Calculated properties

| compound | symmetry | case | method | remark | result |
|---|---|---|---|---|---|
| Mg2Pb | P-3m1 | (10-10) surface, 11.7 Å film | DFT (r2SCAN) | - | surface energy 0.5 J/m² |
| (11-20)-oriented layered lithium cobalt oxide surface | - | 8.5 Å thin film | DFT-PBEsol | doubtful: it includes the strain energy of another functional's geometry | surface energy 2.3 J/m² |
| trigonal Si2CGe | #156 | bismuth-on-germanium substitution (Bi_{Ge}), 1 out of 9 | DFT-PBE | doubtful: it includes the strain energy of another functional's geometry | substitution energy 2.9 eV |
| (001)-oriented monoclinic Ni3Pd2 surface | #12 | 10.9 Å thin film | DFT (LDA) | - | net magnetic moment μ 0.5 Bohr magnetons per atom |
| MnSb4 | P-1 | - | MACE-MPA-0 (machine-learned potential) | - | Debye temperature from elastic constants 203.8 K |
| tetragonal CaLi2Si | #123 | - | DFT-PBEsol | doubtful | mean density of states in a window of roughly ±0.2 eV centred on EF 0.693 states/eV per atom |
| L10 FePt | P4/mmm | (110) surface, 7.6 Å film | DFT-PBEsol | - | mean density of states in a window of roughly ±0.2 eV centred on EF 1.094 states/eV per atom; electron spin polarization in an energy window around EF -54.70 %; maximum local spin moment 3.149 μ_B |
| rhombohedral GaIn3SbP3 | #160 | - | DFT (r2SCAN) | - | electron effective mass 0.05 m0 |
| (10-10)-oriented trigonal AlInCu2O4 surface | #164 | 13.3 Å thin film | DFT-PBEsol | - | surface energy 0.5 J/m² |
| MgWO4 | I41/amd | (110) surface, 9.5 Å film | DFT-PBEsol | - | valence band maximum below the vacuum level 7.3 eV |
| (010)-oriented orthorhombic Ta2ZrC3 surface | #59 | 4.6 Å thin film | DFT-PBE | - | average nearest-neighbor distance 2.185 Å; slab thickness between the outermost nuclei 2.330 Å; minimum interatomic distance 2.127 Å |
| monoclinic Ga2TeSSe | #9 | - | r²SCAN+D4 | doubtful: it includes the strain energy of another functional's geometry | ΔEf -0.6 eV per atom |
| trigonal AlGa5N3P3 | #156 | silicon-on-nitrogen substitution (Si_{N}) (next to 3 Al and 1 Ga), 1 out of 9 | DFT-PBEsol | - | theoretical HOMO-LUMO gap 0.000 eV |
| Li4BrCl3 | Pm-3m | - | PET-OMat-S+D3(BJ) (machine-learned potential) | - | mixing energy relative to LiCl and LiBr in the Fm-3m structure 12.67 meV/atom |
| (010)-oriented monoclinic hafnium oxide surface | - | 5.2 Å thin film | SevenNet-l3i5+D3(BJ) (machine-learned potential) | doubtful: the cell's symmetry or starting geometry may have kept it from a lower structure | surface energy 2.6 J/m² |
| trigonal ordered Ga0.5Al0.5N | #156 | lead-on-gallium substitution (Pb_{Ga}) (site 1 of 2), 1 out of 8 | DFT (LDA) | - | theoretical widest band gap in the vicinity of the Fermi level 1.531 eV; theoretical HOMO-LUMO gap 0.000 eV |